Calculated properties

We ran r2SCAN meta-GGA on an O atom (bonded to 1 Ga and 3 Zn; 3.35 Å from the defect) at interstitial H (charge -1; as a hydroxyl; nearest metals Ga at 2.4 Å, Ga at 2.5 Å, Ga at 2.7 Å, In at 2.8 Å and Ga at 2.9 Å) in amorphous-phase InGaZnO$_4$ (remark: not checked against measurements; a learned potential made the glass; it may ionize in a larger cell; metals trap two of the electrons, and in HSE06 such forms are almost never as stable as charge +1; without the cell's charged background, about 0.2 eV higher per unit of positive charge; with the core hole its sign may differ) and found that its initial-state O 1s core-level binding energy shift relative to the O average in the defect-free film is 0.30 eV and its initial-state oxygen 1s core-electron binding energy minus that of the same atom without the defect is -0.15 eV.